optB88-vdW//r2SCAN+rVV10 predicts that the reaction [C4H9O3P]H* + HfCl4 → [C4H9O3P]HfCl3* + HCl at a full inhibitor layer of butylphosphonic acid (bound by BuPO3H2 + OH* → PC4H10O3* + H2O; 3.4 per nm²) on a-SiO2 slab with 4.1 surface OH per nm² (1.45 nm² surface unit cell) (remark: not checked against measurements; an unconfirmed saddle; one patch of a glass that a learned potential made; the slab has a lower form) has a ΔE‡ relative to the separated reactants of -1.16 eV and a transition-state energy relative to the adsorbed state of 0.80 eV.

rev-vdW-DF2//r2SCAN+rVV10 predicts that the reaction MoO2Cl2 → MoO2Cl* + Cl* at a full inhibitor layer of (dimethylamino)trimethylsilane (bound by SiMe3(NMe2) → SiC4H12N* + CH3*; 0.9 per nm²) on pristine amorphous Al2O3 (1.11 nm² surface unit cell) (remark: not checked against measurements; one patch of a glass that a learned potential made) has a ΔE‡ relative to the separated reactants of -0.29 eV, a transition-state energy relative to the adsorbed state of 1.23 eV and a final-state energy with products adsorbed, relative to reactants at infinite separation of -0.98 eV.

rev-vdW-DF2//r2SCAN+rVV10 predicts that the reaction HfCl4 → HfCl3* + Cl* at a full inhibitor layer of 1,3-dimethylimidazol-2-ylidene (bound by IMe → C5H7N2* + ½ H2; 3.8 per nm²) on clean (0001) facet of Ru (1.57 nm² surface unit cell) (remark: not checked against measurements; an unconfirmed saddle) has a ΔE‡ relative to the separated reactants of 1.52 eV, a transition-state energy relative to the adsorbed state of 1.99 eV and a shift of the transition-state energy by the inhibitor, inhibited less uninhibited surface, each at its best site of 3.85 eV.